Computed values

CsMgTlCl6 (space group P312), (11-20) surface, 9.9 Å film; DFT (PBEsol); EA 5.2 eV
CoAl3 (space group Cmcm, #63), neutral Al_Co, 24-atom simulation cell; DFT (r2SCAN); average outward relaxation of the first-neighbor shell around the defect 0.073 Å; largest displacement of a host atom 0.290 Å
Ga2B5P6Sb (space group R3m, #160), neutral Sb_Ga (3-fold site), 42 atoms per supercell, pure elements as reference; PBEsol+D3(BJ) (remark: doubtful: it includes the strain energy of another functional's geometry); E_form 2.6 eV
La3Co3Bi (0001) surface (space group P6_3/m, #176), 10.6 Å thick; HISS; mean density of states in a window of roughly ±0.2 eV centred on EF 0.232 states/eV per atom; spin polarisation of the electronic states near the Fermi level -31.97 %; largest local spin magnetic moment μ_spin 1.951 Bohr magnetons
PtTaNbS4Se2 (space group Cm, #8); rVV10; mean density of states in a window of roughly ±0.4 eV centred on EF 0.173 states/eV per atom; G_Hill 22.15 GPa; isotropic Young's modulus in the Voigt–Reuss–Hill (VRH) scheme 57.07 GPa; highest Γ-point phonon frequency of the simulation cell 358.6 cm⁻¹; ΔE_mix vs. C2/m PtNb2S4Se2 and C2/m PtTa2S4Se2 -0.224 meV atom⁻¹; Hill-averaged Poisson ratio 0.288
Ti3CoSi2 (space group Pnnm, #58); DFT (PBEsol); computed E_gap 0.0 eV
LiSc2RuO6 (space group P21/c); DFT (r2SCAN) (remark: not the ground state); length of lattice vector a 5.018 Å; b 5.321 Å; c lattice constant 9.048 Å
PdAu3In3Sn3 (space group P3m1), (11-20) surface, 4.4 Å film; hybrid DFT (HSE06) (remark: doubtful); workfunction 4.2 eV
LaAl4 (space group Immm, #71), Hf_La, 1 of 5 replaced; HSE12s; mean density of states in a window of roughly ±0.4 eV centred on EF 0.440 states/eV per atom
MnFeSi4 (space group P4/mmm, #123), Pb_Si (next to 4 Mn and 1 Si), 1 of 36 replaced; SevenNet-0 (machine-learned potential); substitution energy 3.0 eV
Ca4AuZn (space group P4/mmm, #123); MACE-MPA-0 (machine-learned potential); c44 16.70 GPa; Hill-averaged Poisson ratio 0.245; polycrystalline longitudinal sound velocity 3.522 km s⁻¹; isotropic aggregate VS 2.047 km s⁻¹; θD from the mean sound velocity 216.8 K
CoPd2Ni (space group Cmmm, #65), Pt_Ni, 1 of 8 replaced; PET-OMat-S (machine-learned potential); substitution energy -0.1 eV
Cs2Pb2STe2 (space group C2/m, #12), neutral Va_Cs, 28 atoms per supercell, pure elements as reference; DFT (PBEsol); E_form 2.3 eV
TiCoGa2, (001) film, about 9 Å thick (on the ordered crystal's own axes), with In for the outermost Ga; DFT (PBEsol); average nearest-neighbor distance 2.477 Å; distance between the outermost atomic planes 8.982 Å; substituent–host nearest-neighbor distance in the film 2.665 Å
FeCo6Ge (space group P-6m2), Ni substituting for Co (site 1 of 2), 1 in 18; DFT (PBEsol); mean density of states in a window of roughly ±0.4 eV centred on EF 1.242 states/eV per atom; spin polarisation of the electronic states near the Fermi level -36.96 %; M_tot per cell 29.61 Bohr magnetons; largest local spin magnetic moment μ_spin 2.446 Bohr magnetons
hafnium pentatelluride (space group Cmcm, #63), Sn_Hf, 1 of 6 replaced; DFT-LDA (remark: doubtful: it includes the strain energy of another functional's geometry); substitution energy 3.5 eV
Ca2PF (0 1 0) surface (space group Pmmn, #59), 10.6 Å thick; optB88-vdW (remark: doubtful: the gap is so narrow that the bands may be crossed or inverted); computed E_gap 0.1 eV
CrRu5Si4 (space group P4/mmm, #123); DFT (PBEsol) (remark: not the ground state); net magnetization 0.2 Bohr magnetons per atom
hR24-tungsten triboride (10-10) surface (space group R-3m, #166), 6.0 Å thick; DFT (PBEsol); γ_surf 3.9 J/m^2
SrLa2SnO6 (0 0 1) surface (space group P2_1/c, #14), 12.0 Å thick; hybrid DFT (HSE06); average nearest-neighbor distance 2.162 Å; slab thickness d between the centres of the outermost atoms 10.62 Å; shortest interatomic distance 1.985 Å
ordered Mg0.25Cd0.75S0.25Se0.75 (space group Cm, #8), Be_Mg, 1 of 4 replaced; DFT (PBEsol); computed maximum bandgap in the neighbourhood of the Fermi energy 0.987 eV; computed energy gap between occupied and unoccupied states 0.987 eV
monoclinic zinc diarsenide (0 0 1) surface, 7.8 Å thick; hybrid DFT (HSE06); average nearest-neighbor distance 2.394 Å; slab thickness d between the centres of the outermost atoms 6.706 Å; shortest interatomic distance 2.373 Å
LaY5As6 (space group C2/m), neutral Y vacancy (site 2 of 3), 36-atom cell; N12; mean density of states in a window of roughly ±0.4 eV centred on EF 0.319 states/eV per atom
Sc5PtAu4 (space group P4/mmm, #123); DFT (r2SCAN); mean density of states in a window of roughly ±0.4 eV centred on EF 0.712 states/eV per atom
YMnFeGe2 (1 0 0) surface (space group I-4m2, #119), 3.9 Å thick; DFT (r2SCAN); net magnetization 1.2 Bohr magnetons per atom
Ag5Pd3Al (space group Imm2); MACE-MPA-0 (machine-learned potential); G_Hill 31.75 GPa; isotropic Young's modulus in the Voigt–Reuss–Hill (VRH) scheme 86.40 GPa; highest Γ-point phonon frequency of the simulation cell 191.6 cm⁻¹; ΔE_mix vs. I4/mmm Pd8Al and I4/mmm Ag8Al -63.62 meV atom⁻¹; Hill-averaged Poisson ratio 0.360; polycrystalline longitudinal sound velocity 3.844 km s⁻¹
Ba2Se3 (1 1 0) surface (space group I4_1md, #109), 8.6 Å thick; DFT (r2SCAN); computed direct band gap 1.815 eV
LaCo2SiP (space group I4mm, #107); DFT (r2SCAN); lowest zone-center optical phonon frequency (negative if imaginary) 145.0 cm⁻¹
ordered Cu2Zn0.5Cd0.5GeS2Te2 (space group P1, #1); DFT (r2SCAN); onset of the high-absorption region (α ≥ 10/μm) 1.346 eV; R(589 nm) 28.79 %; n(589 nm) 3.047; extinction coefficient κ (λ = 589 nm) 0.860; n(193 nm) 1.961; extinction coefficient κ (λ = 193 nm) 2.022
Ir3InB (space group Pm-3m, #221); r2SCAN+rVV10; mean density of states in a window of roughly ±0.4 eV centred on EF 0.381 states/eV per atom
V3C (0 1 0) surface (space group Cmcm, #63), 12.6 Å thick; optB88-vdW (remark: doubtful: it includes the strain energy of another functional's geometry); γ_surf 3.1 J/m^2
lithium monoarsenide (0 1 0) surface (space group P2_1/c, #14), 10.5 Å thick; DFT (PBEsol); γ_surf 0.7 J/m^2